Calculated properties

At the DFT-PBEsol level, strontium tin copper selenide (SrSnCuSe3) (#11) shows a calculated Eg of 0.00 eV.